Simulation summary

Task: estimate the r²SCAN molecular dynamics result for one impact of a neutral 25 eV Ar atom on hydroxylated monoclinic HfO2(-111) with 2.3 singly coordinated and 2.3 bridging OH groups per nm² (incident along the normal, on a line that passes 0.89 Å from O 1.8 Å below the top and 1.97 Å from O 1.3 Å below the top, slab at 0 K) (remark: not checked against measurements; one trajectory, not a mean).
Answer: Ar reflection angle (from the surface normal) 13 ° and angle between the incoming and outgoing velocity vectors of the reflected argon 167 °